{"formula": "LaMg2(111) on top of V2AlC(0001)", "xc": "r²SCAN+rVV10", "W_sep [J/m2]": 2.83, "shortest nearest-neighbour distance across the interface [Å]": 2.39, "work function difference (film minus the substrate) [eV]": -1.78}
{"formula": "R-3 ZnTiO3(0001) on P63/mmc MoSe2(0001)", "xc": "r²SCAN+rVV10", "W_sep [J/m2]": 0.475, "shortest nearest-neighbour distance across the interface [Å]": 2.83, "interfacial dipole energy [eV]": 0.552}
{"formula": "Au(110) on top of Pt5Se4(001)", "xc": "r²SCAN+rVV10", "W_sep [J/m2]": 1.44, "shortest nearest-neighbour distance across the interface [Å]": 2.55, "work function difference (film minus the substrate) [eV]": -0.321}
{"formula": "Pm-3m MgAg(110) on Pm-3m MgAu(110)", "xc": "r²SCAN+rVV10", "W_sep [J/m2]": 2.20, "shortest nearest-neighbour distance across the interface [Å]": 2.77, "work function difference (film minus the substrate) [eV]": 0.0123}
{"formula": "P2O5(100) on top of Sr4P2O(001)", "xc": "r²SCAN+rVV10", "W_sep [J/m2]": 0.282, "shortest nearest-neighbour distance across the interface [Å]": 2.52, "interfacial dipole energy [eV]": 0.401}
{"formula": "CsCuO(010) on top of BaMg2As2(0001), coincidence cell 2", "xc": "r²SCAN+rVV10", "W_sep [J/m2]": 0.684, "shortest nearest-neighbour distance across the interface [Å]": 1.99, "interfacial dipole energy [eV]": -3.06}
{"formula": "TiAl3(112) on top of Sr2Ru3O10(100)", "xc": "r²SCAN+rVV10", "W_sep [J/m2]": 3.34, "shortest nearest-neighbour distance across the interface [Å]": 1.79, "work function difference (film minus the substrate) [eV]": 0.128}
{"formula": "Li(100) on top of Mo(100)", "xc": "r²SCAN+rVV10", "W_sep [J/m2]": 2.06, "shortest nearest-neighbour distance across the interface [Å]": 2.73, "work function difference (film minus the substrate) [eV]": -0.840}
{"formula": "Fm-3m Pt(111) on P63/mmc AgCoO2(0001)", "xc": "r²SCAN+rVV10", "remark": "this method failed a lab check: work of separation", "W_sep [J/m2]": 2.63}
{"formula": "Tm(10-10) on top of tetragonal MoO2(100), coincidence cell 3", "xc": "r²SCAN+rVV10", "W_sep [J/m2]": 3.90, "shortest nearest-neighbour distance across the interface [Å]": 2.10, "work function difference (film minus the substrate) [eV]": -2.70}
{"formula": "Ni3Si(110) on top of Ac(110)", "xc": "r²SCAN+rVV10", "W_sep [J/m2]": 3.41, "shortest nearest-neighbour distance across the interface [Å]": 2.64, "work function difference (film minus the substrate) [eV]": 1.64}
{"formula": "RbLuO2(0001) on top of ZnO(0001)B, coincidence cell 2", "xc": "r²SCAN+rVV10", "W_sep [J/m2]": 0.771, "shortest nearest-neighbour distance across the interface [Å]": 2.92, "interfacial dipole energy [eV]": -1.53}